Computed values

## Y3Ir8Zn in R3m
DFT (r2SCAN) results
volume-normalized absorption cross section of a small nanosphere in water (400–700 nm): 12 μm²/μm³
volume-normalized absorption cross section of a small nanosphere in water (700–1350 nm): 3.1 μm²/μm³

## YCuGa2 in Cmcm
DFT (r2SCAN) results
volume-normalized absorption cross section of a small nanosphere in water (400–700 nm): 20 μm²/μm³
volume-normalized absorption cross section of a small nanosphere in water (700–1350 nm): 7.3 μm²/μm³

## La8Si5Sb in I-4
DFT (r2SCAN) results
volume-normalized absorption cross section of a small nanosphere in water (400–700 nm): 15 μm²/μm³
volume-normalized absorption cross section of a small nanosphere in water (700–1350 nm): 5.8 μm²/μm³

## La3Pt4P4 in Immm
DFT (r2SCAN) results
volume-normalized absorption cross section of a small nanosphere in water (400–700 nm): 14 μm²/μm³
volume-normalized absorption cross section of a small nanosphere in water (700–1350 nm): 6.9 μm²/μm³

## Ta6WMo5 in Immm
DFT (r2SCAN) results
volume-normalized absorption cross section of a small nanosphere in water (400–700 nm): 14 μm²/μm³
volume-normalized absorption cross section of a small nanosphere in water (700–1350 nm): 4.2 μm²/μm³

## MgHf2Zn6 in P6/mmm
DFT (r2SCAN) results
volume-normalized absorption cross section of a small nanosphere in water (400–700 nm): 16 μm²/μm³
volume-normalized absorption cross section of a small nanosphere in water (700–1350 nm): 4.8 μm²/μm³

## Mg5In6Al in Immm
DFT (r2SCAN) results
volume-normalized absorption cross section of a small nanosphere in water (400–700 nm): 4.7 μm²/μm³
volume-normalized absorption cross section of a small nanosphere in water (700–1350 nm): 1.8 μm²/μm³

## Sc3Ir5Si2 in P4/mbm
DFT (r2SCAN) results
volume-normalized absorption cross section of a small nanosphere in water (400–700 nm): 15 μm²/μm³
volume-normalized absorption cross section of a small nanosphere in water (700–1350 nm): 2.1 μm²/μm³

## FeCu4ZnAl2 in P4/mmm
DFT (r2SCAN) results
volume-normalized absorption cross section of a small nanosphere in water (400–700 nm): 17 μm²/μm³
volume-normalized absorption cross section of a small nanosphere in water (700–1350 nm): 5.9 μm²/μm³

## Y2Al2Ge3 in C2/m
DFT (r2SCAN) results
volume-normalized absorption cross section of a small nanosphere in water (400–700 nm): 11 μm²/μm³
volume-normalized absorption cross section of a small nanosphere in water (700–1350 nm): 4.8 μm²/μm³

## Mg2Pt in I4/mcm
DFT (r2SCAN) results
volume-normalized absorption cross section of a small nanosphere in water (400–700 nm): 27 μm²/μm³
volume-normalized absorption cross section of a small nanosphere in water (700–1350 nm): 5.9 μm²/μm³

## TaRu6In5 in Cmmm
DFT (r2SCAN) results
volume-normalized absorption cross section of a small nanosphere in water (400–700 nm): 11 μm²/μm³
volume-normalized absorption cross section of a small nanosphere in water (700–1350 nm): 8.0 μm²/μm³

## Y7Ir2S2 in Imm2
DFT (r2SCAN) results
volume-normalized absorption cross section of a small nanosphere in water (400–700 nm): 18 μm²/μm³
volume-normalized absorption cross section of a small nanosphere in water (700–1350 nm): 6.6 μm²/μm³

## Ag3ZnGaAl in P2_1/m
DFT (r2SCAN) results
volume-normalized absorption cross section of a small nanosphere in water (400–700 nm): 10 μm²/μm³
volume-normalized absorption cross section of a small nanosphere in water (700–1350 nm): 1.8 μm²/μm³

## AcGa in Cmcm
DFT (r2SCAN) results
volume-normalized absorption cross section of a small nanosphere in water (400–700 nm): 14 μm²/μm³
volume-normalized absorption cross section of a small nanosphere in water (700–1350 nm): 5.6 μm²/μm³

## AgZn6Ga in Amm2
DFT (r2SCAN) results
volume-normalized absorption cross section of a small nanosphere in water (400–700 nm): 7.7 μm²/μm³
volume-normalized absorption cross section of a small nanosphere in water (700–1350 nm): 0.68 μm²/μm³

## Ti2MoSn in P4/mmm
DFT (r2SCAN) results
volume-normalized absorption cross section of a small nanosphere in water (400–700 nm): 9.3 μm²/μm³
volume-normalized absorption cross section of a small nanosphere in water (700–1350 nm): 3.5 μm²/μm³

## CdZnAsBr in R3m
r2SCAN+rVV10 results
volume-normalized absorption cross section of a small nanosphere in water (400–700 nm): 3.9 μm²/μm³
volume-normalized absorption cross section of a small nanosphere in water (700–1350 nm): 0.42 μm²/μm³

## Zr2Ni12P7 in P-6
DFT (r2SCAN) results
volume-normalized absorption cross section of a small nanosphere in water (400–700 nm): 15 μm²/μm³
volume-normalized absorption cross section of a small nanosphere in water (700–1350 nm): 5.8 μm²/μm³

## Ti5Sn3N in P6_3/mcm
DFT (r2SCAN) results
volume-normalized absorption cross section of a small nanosphere in water (400–700 nm): 14 μm²/μm³
volume-normalized absorption cross section of a small nanosphere in water (700–1350 nm): 5.3 μm²/μm³

## Cu2NiAl in P4/mmm
DFT (r2SCAN) results
volume-normalized absorption cross section of a small nanosphere in water (400–700 nm): 20 μm²/μm³
volume-normalized absorption cross section of a small nanosphere in water (700–1350 nm): 5.6 μm²/μm³

## La5AsTe4 in I4/mmm
r2SCAN+rVV10 results
volume-normalized absorption cross section of a small nanosphere in water (400–700 nm): 12 μm²/μm³
volume-normalized absorption cross section of a small nanosphere in water (700–1350 nm): 23 μm²/μm³

## Ca3Mg2Cu7 in R-3m
DFT (r2SCAN) results
volume-normalized absorption cross section of a small nanosphere in water (400–700 nm): 34 μm²/μm³
volume-normalized absorption cross section of a small nanosphere in water (700–1350 nm): 2.2 μm²/μm³

## ScCu6Ga6 in Immm
DFT (r2SCAN) results
volume-normalized absorption cross section of a small nanosphere in water (400–700 nm): 11 μm²/μm³
volume-normalized absorption cross section of a small nanosphere in water (700–1350 nm): 4.5 μm²/μm³